DFT results

At the r2SCAN level, trigonal Ac2SeSF2 (P-3m1) shows a number of electrons in occupied 6d states per Ac atom of 1.3, a centroid of the occupied Ac 6d PDOS (E_VBM = 0) of -3.28 eV, a number of electrons in occupied 5f states per Ac atom of 0.4, a centroid of the occupied Ac 5f PDOS (E_VBM = 0) of -3.03 eV, a number of electrons in occupied 4p states per Se atom of 4.6 and a centroid of the occupied Se 4p PDOS (E_VBM = 0) of -0.94 eV.

At the r2SCAN level, monoclinic Ta2PdS5 (C2/m) shows an interband part of Im ε(ω) at a photon energy of 0.5 eV of 11, an interband part of Im ε(ω) at a photon energy of 0.75 eV of 21, an interband part of Im ε(ω) at a photon energy of 1 eV of 13, an interband part of Im ε(ω) at a photon energy of 1.25 eV of 6.4, an interband part of Im ε(ω) at a photon energy of 1.5 eV of 5.6 and an interband part of Im ε(ω) at a photon energy of 2 eV of 4.9.